Simulation summary

Calculations on hexagonal Al1 Gd2 Ru3 (space group P6_3/mmc, hexagonal) with DFT (r2SCAN) yield a heat of formation of -0.43 eV atom⁻¹.